Calculated properties

r2SCAN run on rhombohedral Pd5Ni (R32, #155), Cd-on-Pd substitution (next to 3 Ni and 9 Pd), 1 out of 20 finished: density of states within about 0.4 eV of the Fermi level = 1.133 states/eV per atom, spin polarisation near the Fermi level = -38.02 %, net spin moment of the cell = 8.955 μB, largest spin moment on one atom = 1.234 μB
r²SCAN+SOC run on zircon ScVO4, Ta-on-vanadium substitution, 1 out of 6 (remark: doubtful: it includes the strain energy of another functional's geometry) finished: substitution energy = -0.59 eV
MVS run on Rb2InBiBr6 (R3), Sr substituting for Rb (site 1 of 2), 1 in 6 finished: net spin moment of the cell = 1.004 μB, largest spin moment on one atom = 0.476 μB
r2SCAN run on monoclinic Sn3Pb3O8 (Pm, #6) finished: volume = 17.2 Å³/atom
vdW-DF-C09 run on monoclinic MgScNb2N4 (P2/m, #10), neutral vacant Sc site, relative to the pure elements, supercell of 32 atoms (remark: doubtful: it includes the strain energy of another functional's geometry) finished: defect formation energy = 5.01 eV
PBEsol run on Pd3Pb2Se2 (R-3m), Ge substituting for Pb (6-fold site), 1 in 8 finished: density of states within about 0.4 eV of the Fermi level = 0.397 states/eV per atom
PET-OMAD-S+D3(BJ) (machine-learned potential) run on monoclinic ordered Hf0.6Zr0.4SSe (Cm, #8) finished: shear modulus (Hill average) = 32.42 GPa, Young's modulus (Hill average) = 78.47 GPa, Poisson's ratio (Hill average) = 0.210
r2SCAN run on dittmarite-type KH2CoPO5 finished: lattice constant a = 5.580 Å, lattice constant b = 8.207 Å, lattice constant c = 4.779 Å